Simulation summary

bare Cu(111), surface Cu atom (bonded to 9 Cu, and to O of the adsorbate; 0.1 Å above the adsorbate-free surface's top heavy atom; one of 2 alike) beside intact adsorbed Hf(OMe)4, coverage 1.14 per nm² / PBEsol ΔSCF on r2SCAN+rVV10 geometries (remark: its lab check passed, but had no case like this) / Cu 2p3/2 core-level binding energy relative to E_F (calibrated against one experimental peak): 932.42 eV / Cu 2p3/2 binding energy shift relative to the substrate peak: -0.39 eV